Calculated properties

At the PBEsol level, a 2D sheet of W₃S₄Se₂ shows a direction-averaged hole mass m_h (harmonic mean) of 0.438 m0. At the r2SCAN level, AgAlTe2 (space group I-42d) (+0.8% biaxial strain in the (001) plane) shows a direction-averaged hole mass m_h (harmonic mean) of 0.315 m0.